DFT results

- ordered Ge0.25Si0.75 in R3m, no. 160, -2.4% isotropic strain within the (0001) plane: GGA-PBEsol softest optical mode frequency at q = 0 (negative if unstable) 87.50 cm^-1
- BAs, sheet: PBE+D3(BJ) ionisation energy 5.01 eV
- Hf2S3O in P2_1, no. 4, +1.2% isotropic strain within the (001) plane: PET-MAD-S 1.6 (machine-learned potential) volume per atom 19.0 Å³ per atom
- MgZnSeTe in Pmm2, no. 25: GGA-PBEsol lattice parameter a 4.210 Å, unit-cell edge length b 4.276 Å, c-axis lattice parameter 6.050 Å, volumetric mass density 4.517 g cm⁻³, average distance from each atom to its closest neighbor 2.545 Å, min. Se–1NN distance 2.497 Å
- ordered ZnTe0.5Se0.5 in P-4m2, no. 115, -1% isotropic strain within the (100) plane: RPBE volume per atom 28.1 Å³ per atom
- BaSr2Pb3O9 in P-3m1: HSE theoretical band gap 0.00 eV
- CrNbS2O10 in P4, no. 75, uniaxial strain ε = +2% along [100]: GGA-PBEsol maximum local spin moment 2.480 Bohr magnetons, total energy per atom referenced to zero strain 2.807 meV per atom, uniaxial normal stress (compression negative) 4.533 GPa
- PbSiPAs in R3m, no. 160, at p = 2 GPa: r2SCAN+rVV10 (remark: doubtful) density of electronic states g(E) within roughly 0.2 eV on either side of the Fermi level 0.281 states/eV per atom
- Zr3V2N5 in Immm, no. 71: GGA-PBEsol formation enthalpy -1.55 eV atom⁻¹
- BiInSb2Te6 in Cm, no. 8, uniaxial strain ε = -1% along [010]: PBE+D3(BJ) total energy per atom referenced to zero strain 0.519 meV per atom, uniaxial normal stress (compression negative) -0.481 GPa
- In2SnV3O8 in Cc, no. 9: r²SCAN net magnetization 0.00 μB/atom
- hexagonal close-packed Ru, +3% biaxial strain in (10-10), no Poisson relaxation: GFN1-xTB (tight binding) total energy per atom referenced to zero strain 39.44 meV per atom, average of the two in-plane principal stresses (tension taken as positive) 12.88 GPa